First-principles data

We ran hybrid DFT (HSE06) on copper substituting for indium near the interface of amorphous HfO2 on amorphous In2O3 (d_int = 3.2 Å (in a-In2O3, from interface #1)) (remark: one site in one model; shallow levels aren't counted; includes a wider rearrangement of the stack) and found that its equilibrium charge state for EF = E_VBM of a-In2O3 is 4 e and its thermodynamically stable charge state for EF at the a-In2O3 CBM is -1 e.